DFT results

FeSi in Pm-3m, neutral Fe vacancy, Fe-rich | DFT (r2SCAN) | E_form: 0.53 eV
Y3CdN in Imma, No. 74, neutral vacant N site, N-rich | DFT (r2SCAN) | E_form: 4.59 eV
Na4CuTeO6 in P2/c, neutral O vacancy, O-rich | DFT (r2SCAN) | E_form: 3.45 eV
HfZrZnN in Cmcm, neutral Zn vacancy, Zn-rich | DFT (r2SCAN) | E_form: 2.21 eV